First-principles data

1. ordered Hf₀.₅Ti₀.₅Se₂ (110) surface in Imma, d_slab = 7.7 Å: vdW-DF-cx electron affinity 5.24 eV
2. Rb2HOBr in P21/m, (010) surface, 11.0 Å film: PBEsol electron affinity 1.46 eV
3. GaTaO₄ (100) surface in C2/m, d_slab = 12.0 Å: HSE06 electron affinity 2.37 eV
4. CsAuTe₂Se (110) surface in C2/c, d_slab = 11.6 Å: PBEsol electron affinity 3.62 eV
5. Lu₂Zr₂O₇ (110) surface in C2/m, d_slab = 5.4 Å: HISS electron affinity 2.57 eV
6. In₂Al₂AsSb₃ (010) surface in P1, d_slab = 6.6 Å: PBEsol electron affinity 4.75 eV
7. Bi₂Sb₃GaTe₉ in Cm, two-dimensional crystal, number of layers: 1: N12 (remark: doubtful) electron affinity 4.38 eV
8. BaI₄ (100) surface in P1̄, d_slab = 5.7 Å: optB88-vdW electron affinity 4.53 eV
9. ordered CdS₀.₄Te₀.₆ (100) surface in Imm2, d_slab = 8.8 Å: HSE06 electron affinity 3.74 eV
10. Al2BP2As in P3m1, (11-20) surface, 9.2 Å film: LDA electron affinity 4.78 eV
11. Ba₂GaAsP (100) surface in Pmmn, d_slab = 8.6 Å: PBEsol electron affinity 3.00 eV
12. Ca₂MnO₄, film with its surfaces parallel to the (010) planes, around 14 Å in thickness, indices relative to the ordered structure's axes: HSE06 electron affinity 2.80 eV
13. YAsO in Imm2, (100) surface, 3.9 Å film: SG4 electron affinity 3.52 eV
14. MgCd₂S₃ (101̄0) surface in P3̄m1, d_slab = 13.1 Å: mTASK electron affinity 4.30 eV
15. Cs₃GaF₆ (112̄0) surface in R3̄, d_slab = 6.7 Å: HSE06 electron affinity 1.18 eV
16. Ag₂Al₂SSe₃ (100) surface in C2, d_slab = 5.4 Å: SCAN (remark: doubtful: the result may owe much to the strain of another method's geometry) electron affinity 4.43 eV
17. Rb2KTcO4 in I-4, (100) surface, 15.8 Å film: PBEsol electron affinity 2.58 eV
18. CaTlI₃, two-dimensional crystal: LDA electron affinity 2.81 eV
19. LaBr₃, film with its surfaces parallel to the (0001) planes, roughly 11 Å in thickness, outermost Br sites occupied by Cl: TASK electron affinity 2.62 eV
20. Sc₂TiO₅ (001) surface in Cmcm, d_slab = 10.0 Å: LDA electron affinity 4.23 eV
21. ordered Rb₀.₂K₀.₈F (110) surface in C2/m, d_slab = 10.8 Å: r²SCAN+D4 electron affinity 0.57 eV
22. HgSe (110) surface in Pmn2₁, d_slab = 7.8 Å: sX-LDA electron affinity 4.73 eV
23. Ca2MgS3 in Immm, (001) surface, 11.6 Å film: r²SCAN+D3(BJ) electron affinity 1.48 eV
24. SnInS2Br in P21/m, sheet, 2 layers: HSE06 electron affinity 4.40 eV
25. Ba₅Sb₄ (001) surface in Cmce, d_slab = 4.5 Å: PBEsol electron affinity 2.02 eV
26. Cd₂ZnS₂Te (100) surface in Imm2, d_slab = 8.3 Å: HSE06 electron affinity 3.71 eV
27. ZrF₄ (001) surface in P2₁/c, d_slab = 7.7 Å: r²SCAN electron affinity 5.06 eV
28. Sr₂Zn₃O₅ (010) surface in Immm, d_slab = 8.4 Å: r²SCAN+D3(BJ) electron affinity 2.56 eV
29. HfSeHBr in R3m, sheet, 2 layers: rev-vdW-DF2 (remark: doubtful) electron affinity 5.35 eV
30. GaAl₃P₃As, film with its surfaces parallel to the (112̄0) planes, ≈10-Å-thick layer with the outermost As substituted by Sb, indices in the ordered crystal's lattice basis: LDA electron affinity 4.10 eV
31. USb₂O₆ in C2/m, two-dimensional crystal, number of layers: 1: r²SCAN+D4 electron affinity 4.16 eV
32. CsMgTlTe₂ (010) surface in C2/m, d_slab = 4.7 Å: HSEsol electron affinity 1.55 eV